With r2SCAN, we obtain for V₂NiSb₂ (P-6m2) a volume of 18 Å³/atom.